compound & case & method & Hirshfeld charge per SH group [e] & Hirshfeld charge per CH$_{2}$ group [e] & net spin population on each SH unit in the Hirshfeld (stockholder) scheme & net spin population on each CH$_{2}$ unit in the Hirshfeld (stockholder) scheme \\
\hline
gaseous HSCH2CH2SH⁺ & doublet, cation of: 1,2-ethanedithiol & ωB97X-D3(BJ) & 0.37 & 0.13 & 0.48 & 0.02 \\